Q: What does rev-vdW-DF2 give for Rh(cod)Cp adsorbed on Rh(211) precovered with 7.9 O per nm² (1.78 nm² cell, cod: 1,5-cyclooctadiene) (remark: this method missed its lab check on clean surfaces)?
A: The formation energy (against Rh(cod)Cp(g)) is -1.06 eV and the change in adsorption energy from the clean surface (positive if weaker) is 2.10 eV.